1. freestanding (100)-oriented rutile SnO2 (P42/mnm) film 6 cation layers thick, 2×1 periodicity, 2 × (oxygen exchanged for NH) on each of the two faces per 30 Å² cell: r²SCAN+rVV10 (remark: not checked against measurements; sensitive to the arrangement of H) mean bond length of NH bound to 2 cations (at the face with the higher vacuum level) 2.04 Å, mean Bader charge of NH bound to 2 cations (at the face with the higher vacuum level) -0.99 e, mean bond length of NH bound to 3 cations (at the face with the higher vacuum level) 2.15 Å, mean Bader charge of NH bound to 3 cations (at the face with the higher vacuum level) -0.99 e, mean bond length of O bound to 2 cations (at the face with the higher vacuum level) 2.04 Å, mean Bader charge of O bound to 2 cations (at the face with the higher vacuum level) -1.25 e
2. freestanding ZrO2 membrane with (010) faces and 6 cation layers, derived from the monoclinic P21/c polymorph, NH substituted for O on both faces, 1 per face per 27 Å² cell: r²SCAN+rVV10 (remark: not checked against measurements) mean bond length of NH bound to 2 cations (at the surface) 2.08 Å, mean Bader charge of NH bound to 2 cations (at the surface) -1.15 e, mean bond length of O bound to 2 cations (at the surface) 1.98 Å, mean Bader charge of O bound to 2 cations (at the surface) -1.25 e, mean bond length of O bound to 4 cations (at the surface) 2.23 Å, mean Bader charge of O bound to 4 cations (at the surface) -1.38 e